Q: What does rev-vdW-DF2//r²SCAN+rVV10 give for a neutral Y atom on Al's site in clean AlN(0001)-2×2 with Al adatoms (1.00 nm² cell) (remark: r2SCAN+rVV10 missed its lab check; includes a rearrangement of the surface)?
A: The segregation energy from the fifth atomic layer to an adatom's place (negative if favourable) is -0.51 eV, the segregation energy from the fifth atomic layer to the top atomic layer (a site that bears an adatom) (negative if favourable) is -1.29 eV, the segregation energy from the fifth atomic layer to the top atomic layer (a threefold site) (negative if favourable) is -2.83 eV and the segregation energy from the fifth to the third atomic layer, negative if favorable is -0.10 eV.